Computed values

compound	space group	system	method	result
NiPdSi2	P21/m	-	PBE	mean interatomic distance between nickel and its 10 nearest neighbouring atoms 2.553 Å
monoclinic Co1 Ge1 Ni1 Si1	P21/m, No. 11	1 + 1 superlattice	PBE	mean interatomic distance between nickel and its 10 nearest neighbouring atoms 2.570 Å; mean interatomic distance between cobalt and its 10 nearest neighbouring atoms 2.510 Å